With r²SCAN with HSE06 band edges, we obtain for O_{F} in Ba3Al2F12 [No. 58] (4f site at (0, 0.5, 0.37)) a trap level Et − Ev (+/0) of 0.45 eV, a trap depth Ec − Et (+/0) of 8.77 eV, a trap level Et − Ev (0/-) of 3.14 eV and a trap depth Ec − Et (0/-) of 6.07 eV. With hybrid DFT (HSE06), we obtain for Sn_{Sb} in Hf2Pd2AlSb [No. 122] a trap level Et − Ev (0/-) of 0.05 eV and a trap depth Ec − Et (0/-) of 0.64 eV. Calculations on F on O's site in Ba2HfTiO6 [P4mm] (site 1b at 0.5 0.5 0.96) with hybrid DFT (HSE06) (remark: further charges may be stable) yield a trap level Et − Ev (+/0) of 3.42 eV and a trap depth Ec − Et (+/0) of 0.64 eV. Calculations on Pr on Cs's site in CsOH·2H2O [Pca21] (site 4a at 0.08 0.06 0) with r²SCAN with HSE06 band edges (remark: further charges may be stable; 4f levels left out) yield a trap level Et − Ev (2+/0) of 5.43 eV and a trap depth Ec − Et (2+/0) of 1.00 eV. With r²SCAN with HSE06 band edges, we obtain for V_{O} in bismuth titanate [No. 7] (2a (0.57, 0.46, 0.67)) (remark: further charges may be stable) a trap level Et − Ev (2+/0) of 2.96 eV and a trap depth Ec − Et (2+/0) of 0.87 eV. Calculations on Cl_{O} in Sr2Al6O11 [No. 58] (at (x, y, z) = (0.06, 0.3, 0), Wyckoff 4g) with DD-RSH-CAM (remark: further charges may be stable) yield a trap level Et − Ev (+/-) of 6.43 eV and a trap depth Ec − Et (+/-) of 1.70 eV. Calculations on V_{Ta} in Li4Ta3NbO12 [No. 146] (3a (0, 0, 0.39)) with r²SCAN with HSE06 band edges yield a trap level Et − Ev (3+/2+) of 1.39 eV, a trap depth Ec − Et (3+/2+) of 3.80 eV, a trap level Et − Ev (0/5-) of 2.32 eV and a trap depth Ec − Et (0/5-) of 2.87 eV. With r²SCAN with HSE06 band edges, we obtain for V_{F} in krieselite (Al2GeO4F2) (remark: further charges may be stable) a trap level Et − Ev (+/0) of 5.39 eV, a trap depth Ec − Et (+/0) of 1.08 eV, a trap level Et − Ev (0/-) of 5.80 eV and a trap depth Ec − Et (0/-) of 0.66 eV. With hybrid DFT (HSE06), we obtain for a substitutional vanadium impurity at the magnesium site in SrMg3TiN4 [No. 88] (Wyckoff site 16f, x = 0.02, y = 0.41, z = 0.06) a trap level Et − Ev (0/-) of 3.20 eV and a trap depth Ec − Et (0/-) of 0.39 eV. Calculations on O on Sb's site in ZnSiSb2 [I-42d] with r²SCAN+rVV10 with HSE06 band edges (remark: further charges may be stable) yield a trap level Et − Ev (+/-) of 0.38 eV, a trap depth Ec − Et (+/-) of 0.80 eV, a trap level Et − Ev (-/3-) of 0.87 eV and a trap depth Ec − Et (-/3-) of 0.30 eV. Calculations on N on O's site in CuNbO3 [P21/c] (site 4e at 0.05 0.06 0.81) with r²SCAN with HSE06 band edges yield a trap level Et − Ev (+/0) of 0.80 eV, a trap depth Ec − Et (+/0) of 1.02 eV, a trap level Et − Ev (0/-) of 1.12 eV and a trap depth Ec − Et (0/-) of 0.70 eV. Calculations on interstitial H in K2ZrGe2O7 [C2/c] with hybrid DFT (HSE06) yield a trap level Et − Ev (+/-) of 4.44 eV and a trap depth Ec − Et (+/-) of 1.50 eV.